First-principles data

## NiPtBi3 in P2_1/m, under 6 GPa
GGA-PBEsol results
average volume per atom: 21.3 Å^3/atom

## Ru3CoAl4 in I4/mmm, biaxially strained by +0.5% in the (110) plane
r²SCAN results
average volume per atom: 12.9 Å^3/atom